Computed values

[MN15-L] La2NiS4 [No. 69]: net moment = 0.00 μB/atom